## bare TiN(100), reaction imidazole → C3H3N2* + H* (by C-H scission, on the surface's metal atoms), 1.16 nm² cell, gas at 10 Pa
transition-state theory on r2SCAN+rVV10 results
remark: this method missed its lab check on sticking probabilities; assumes that the H is carried off; its electronic state is in doubt
log10(net TOF / s⁻¹) at 150 °C, without competing reactions: 1.6
log10(net TOF / s⁻¹) at 250 °C, without competing reactions: 1.5
log10(net TOF / s⁻¹) at 350 °C, without competing reactions: 1.3
log10(net TOF / s⁻¹) at 450 °C, without competing reactions: 1.2

## zinc blende Al0.75Sc0.25N doped with 12.5% Y on the cation sites, stress-free, Al30Sc12Y6N48 SQS supercell, one configuration
r2SCAN meta-GGA results
remark: not checked against measurements
energy relative to the wurtzite phase: 121.7 meV per formula unit